{"formula": "YbAs", "sg": "Fm-3m, no. 225", "xc": "B3LYP", "spin moment per Yb atom [μB]": 0.14, "experimental value": "ordered moment = 0.82 μB (for Yb)"}
{"formula": "Yb2CdS4", "sg": "Fd-3m", "xc": "HSE06", "spin moment per Yb atom [μB]": 0.98}